First-principles data

B8 barium monoxide
functional: SCAN+rVV10
remark: doubtful: it includes the strain energy of another functional's geometry
ΔE_f: -2.9 eV/atom
lab value: BaO (NaCl type, Fm-3m): formation enthalpy -2.868 eV/atom (298 K)

SrIn2I4 (C2/m)
functional: PET-MAD-S 1.6 (machine-learned potential)
mean atomic volume: 44 Å^3/atom

SrPtAl6 (P4/mmm)
functional: r2SCAN
length of lattice vector a: 4.330 angstrom
cell parameter along the c axis: 8.513 angstrom

Pd3In (P63/mmc)
functional: PBEsol
average DOS within approximately ±0.2 eV of the Fermi level: 0.817 states/eV per atom